Simulation summary

With LAK, we obtain for CGeSi2 (space group P-4m2) an atomic volume of 15.5 Å^3/atom.